| Crystal | Symmetry | Method | Result |
|---|---|---|---|
| Ru5CuAl6 intermetallic | Immm, no. 71 | DFT (r2SCAN) | nearest neighbours (Ru–Al) 2.52 Å; nearest neighbours (Cu–Al) 2.64 Å |
| LaBi5 intermetallic | Cmmm, no. 65 | r2SCAN+rVV10 | reflectance (450 nm) 69 %; reflectance (550 nm) 70 %; reflectance (633 nm) 71 %; reflectance (650 nm) 71 % |
| Ba3ZnIn2 intermetallic | Cmmm, no. 65 | DFT (r2SCAN) | density 5.28 g/cm³ |
| LaCm3O4Cl4 | Amm2 | DFT (r2SCAN) | sizes of spin moments (with spin-orbit coupling, Cm) 6.19 μB |